DFT results

formula & symmetry & theory & result & experiment \\
\hline
SrCu$_3$O$_4$ & Pm$\bar{3}$n & r2SCAN+U & mass per unit volume 6.20 g/cm³; ΔE vs. competing phases 68 meV per atom & - \\
A15 Zr$_3$Au & - & r2SCAN+rVV10 & mass per unit volume 9.46 g/cm³; ΔE vs. competing phases -42 meV per atom; cohesive energy of the solid 5.82 eV atom⁻¹; DOS at the Fermi level 0.92 per eV per atom & - \\
CoAsS & Pmn2$_1$ & DFT-r2SCAN & mass per unit volume 6.25 g/cm³; ΔE vs. competing phases -65 meV per atom; cohesive energy of the solid 4.00 eV atom⁻¹ & CoAsS (cobaltite, Pca21): density 6.33 g/cm³ (natural mineral) \\
SrSb$_3$O$_7$ & Pnma & DFT-r2SCAN & mass per unit volume 5.34 g/cm³; ΔE vs. competing phases 252 meV per atom; cohesive energy of the solid 4.33 eV atom⁻¹; DOS at the Fermi level 0.09 per eV per atom & - \\
β-VO(SO4) & Pnma & r2SCAN+U & mass per unit volume 3.29 g/cm³; ΔE vs. competing phases -20 meV per atom & VO(SO4) (α, P4/n): density 3.36 g/cm³ (powder, X-ray density) \\
SrCu$_2$GeSe$_4$ & Ama2 & r2SCAN+rVV10 & mass per unit volume 5.34 g/cm³; ΔE vs. competing phases 13 meV per atom; cohesive energy of the solid 3.94 eV atom⁻¹ & density 5.279 g/cm³ (orthorhombic, single crystal, from X-ray cell) \\
Sc$_5$Se$_2$ & C2/c & DFT-r2SCAN & mass per unit volume 4.12 g/cm³; ΔE vs. competing phases 78 meV per atom; cohesive energy of the solid 4.56 eV atom⁻¹; DOS at the Fermi level 0.94 per eV per atom & - \\
Bi$_2$Sn$_2$S$_5$ & Pnma & rev-vdW-DF2 & mass per unit volume 6.00 g/cm³; ΔE vs. competing phases 25 meV per atom & - \\
antifluorite Rb$_2$O & - & DFT-r2SCAN & mass per unit volume 4.04 g/cm³; ΔE vs. competing phases -129 meV per atom; cohesive energy of the solid 2.50 eV atom⁻¹ & density 4 g/cm³ (cubic, 298 K), cohesive energy 2.57 eV per atom \\
Sm$_5$Ir$_2$Tl & I4/mcm & DFT-r2SCAN & mass per unit volume 10.32 g/cm³; ΔE vs. competing phases -1 meV per atom; DOS at the Fermi level 1.03 per eV per atom & - \\
KY$_2$CuS$_4$ & Cmcm & DFT-r2SCAN & mass per unit volume 3.73 g/cm³; ΔE vs. competing phases -23 meV per atom; cohesive energy of the solid 5.03 eV atom⁻¹ & - \\
YPt$_2$Al$_2$ & I4/mmm & DFT-r2SCAN & mass per unit volume 9.58 g/cm³; ΔE vs. competing phases 5 meV per atom; DOS at the Fermi level 0.50 per eV per atom & - \\
powellite (CaMoO$_4$) & - & r2SCAN+rVV10 & mass per unit volume 4.34 g/cm³; ΔE vs. competing phases -207 meV per atom; cohesive energy of the solid 6.06 eV atom⁻¹ & density 4.34 g/cm³ (powellite, average specific gravity of natural samples) \\
ordered GaTe$_{0.25}$Se$_{0.75}$ & P6$_3$mc & r2SCAN+rVV10 & mass per unit volume 5.15 g/cm³; ΔE vs. competing phases 25 meV per atom; cohesive energy of the solid 3.43 eV atom⁻¹ & - \\
Dy$_3$TlS & Pnma & r2SCAN+rVV10 & mass per unit volume 9.41 g/cm³; ΔE vs. competing phases 5 meV per atom; DOS at the Fermi level 0.49 per eV per atom & - \\
TiWTc & Cmcm & DFT-r2SCAN & mass per unit volume 11.97 g/cm³; ΔE vs. competing phases -8 meV per atom; cohesive energy of the solid 6.71 eV atom⁻¹; DOS at the Fermi level 0.41 per eV per atom & - \\
Ta$_3$Mo & Immm & DFT-r2SCAN & mass per unit volume 15.30 g/cm³; ΔE vs. competing phases 7 meV per atom; cohesive energy of the solid 7.44 eV atom⁻¹; DOS at the Fermi level 0.88 per eV per atom & - \\
YAlC & Cmcm & optB86b-vdW & mass per unit volume 4.00 g/cm³; ΔE vs. competing phases 191 meV per atom; DOS at the Fermi level 0.23 per eV per atom & - \\
Nb$_4$SiC$_3$ MAX phase & - & DFT-r2SCAN & mass per unit volume 7.18 g/cm³; ΔE vs. competing phases 57 meV per atom; cohesive energy of the solid 7.26 eV atom⁻¹; DOS at the Fermi level 0.44 per eV per atom & - \\
Li$_4$CrSbO$_6$ & C2 & r2SCAN+U & mass per unit volume 4.50 g/cm³; ΔE vs. competing phases -14 meV per atom & - \\
Ba$_4$Sn$_9$Bi$_3$ & R3m & r2SCAN+rVV10 & mass per unit volume 7.22 g/cm³; ΔE vs. competing phases 35 meV per atom; cohesive energy of the solid 3.52 eV atom⁻¹; DOS at the Fermi level 0.41 per eV per atom & - \\
Hf2TiN2 & C2/m & DFT-r2SCAN & mass per unit volume 11.04 g/cm³; ΔE vs. competing phases 28 meV per atom; cohesive energy of the solid 7.01 eV atom⁻¹; DOS at the Fermi level 0.371 per eV per atom & - \\
YSc$_2$N$_3$ & Immm & DFT-r2SCAN & mass per unit volume 4.89 g/cm³; cohesive energy of the solid 6.47 eV atom⁻¹ & - \\
Sn4As3 & R-3m & DFT-PBEsol & mass per unit volume 6.73 g/cm³; ΔE vs. competing phases -17 meV per atom; DOS at the Fermi level 0.28 per eV per atom & - \\